Calculated properties

[PBE] bcc Fe (Im-3m): electronic DOS in a window of about ±0.2 eV centered on the Fermi energy = 0.970 states/eV per atom, Fermi velocity averaged over the Fermi surface = 3.972 10⁵ m/s, spin polarization near the Fermi level = 46.40 %, G_VRH = 84.69 GPa, elastic stiffness c11 = 278.1 GPa, maximum spin magnetic moment on a single atom = 2.167 Bohr magnetons; vs experiment: shear modulus 81.6 GPa (293 K, soft), C11 237 GPa (bcc, 250 K), ordered moment 2.22 μB (bcc, for Fe, polarised neutron diffraction)
[PBEsol] In4P3As (P-4m2): cell volume per atom = 26.0 Å³ per atom
[vdW-DF-C09] CuAlGeSe4 (I-4), +2% biaxial strain in the (100) plane, other dimensions held: theoretical minimum direct band gap = 0.886 eV
[SevenNet-l3i5 (machine-learned potential)] ZrMoN2 (P-3m1), +3% biaxial strain in the (11-20) plane, other dimensions held: ΔE vs. the undeformed cell = 44.31 meV/atom, half-trace of the in-plane stress tensor (compression negative) = 18.85 GPa
[WC] CoCu (P3m1): magnetic moment = 0.79 Bohr magnetons per atom
[PBEsol] B1 NaI: theoretical minimum direct band gap = 3.594 eV; vs experiment: band gap 5.89 eV
[revPBE] Co2AgCu3 (Pm) (remark: doubtful: it includes the strain energy of another functional's geometry): formation energy = 0.24 eV/atom
[PBEsol] SnZrN2 (Ima2): theoretical energy band gap = 1.37 eV